Computed values

[HSE06 hybrid DFT] diamond cubic Si (Fd-3m), interstitial Al, in its lowest form at each charge: relaxation volume at charge +1, Fermi level at the top of the valence band = 12.6 Å3, relaxation volume of the defect with charge +1, electron chemical potential at the CBM = 9.8 Å3, ∂E^f/∂ε_biax, (001) plane, tensile ε > 0, q = +1, EF = VBM = -97 meV/%, strain coefficient of the formation energy for uniaxial stress along [110], tension positive, charge state q = +1, EF = VBM = -45 meV/%
[r2SCAN meta-GGA] face-centered cubic Rh, ruthenium-vacancy complex (RuRh–VRh), at the energy minimum of the migration path (remark: a rival form or path lies close; the same calculation in PBEsol missed its lab check): Ω_rel = -5.2 Å3
[DFT (PBEsol)] B31 NiSi, nickel-site chromium (CrNi) (remark: not checked against measurements): Ω_rel = 3.0 Å3, local magnetic moment on the solute atom = 0.2 Bohr magnetons, change in total magnetic moment due to the defect = 0.2 Bohr magnetons, rate of change of formation energy with (001) in-plane biaxial tensile strain = 28 meV/%, strain derivative of the defect formation energy under uniaxial tension along [100] = -38 meV/%
[DD-r2SCAN] polar orthorhombic HfO2 (Pca21), complex of oxygen-site fluorine and oxygen-site fluorine (FO–FO), lowest formation energy configuration for each q (remark: not checked against measurements): V_rel (q = 0) = 2.2 Å3, dE_f/dε for biaxial strain in the (001) plane, tension positive, q = 0 = 15 meV/%, slope of defect formation energy vs. axial tensile strain, uniaxial stress in the [100] direction, q = 0 = 2 meV/%
[r2SCAN meta-GGA] wurtzite GaN, hydrogen interstitial (H_{i}), at the energy minimum of the migration path (remark: a rival form or path lies close; not checked against measurements): relaxation volume at charge +1, Fermi level at the top of the valence band = 7.1 Å3, relaxation volume of the defect with charge +1, electron chemical potential at the CBM = 12.8 Å3
[DFT (PBEsol)] monoclinic ZrO2 (P21/c), interstitial Ga, in the lowest form on its migration path (remark: a rival form or path lies close; not checked against measurements): relaxation volume at charge +1, Fermi level at the top of the valence band = 12.3 Å3, relaxation volume of the defect with charge +1, electron chemical potential at the CBM = 13.3 Å3
[r2SCAN meta-GGA] 4H-SiC (P63mc), Sc on Si's site, in its lowest form at each charge (remark: not checked against measurements): relaxation volume at charge -1, Fermi level at the top of the valence band = 9.8 Å3, relaxation volume of the defect with charge -1, electron chemical potential at the CBM = 9.4 Å3, ∂E^f/∂ε_biax, (001) plane, tensile ε > 0, q = -1, EF = VBM = -264 meV/%, strain coefficient of the formation energy for uniaxial stress along [100], tension positive, charge state q = -1, EF = VBM = -105 meV/%
[r2SCAN meta-GGA] beta-Ga2O3 (C2/m), C on O's site next to Ti on Ga's site, in its lowest form at each charge (remark: not checked against measurements): relaxation volume at charge +1, Fermi level at the top of the valence band = 5.9 Å3, relaxation volume of the defect with charge +1, electron chemical potential at the CBM = 13.1 Å3, ∂E^f/∂ε_biax, (001) plane, tensile ε > 0, q = +1, EF = VBM = -230 meV/%, strain coefficient of the formation energy for uniaxial stress along [100], tension positive, charge state q = +1, EF = VBM = -101 meV/%